Calculated properties

According to r2SCAN+rVV10, Sr2Y3Pd9P7 [P-6] has a net magnetic moment μ of 0.00 μB per atom.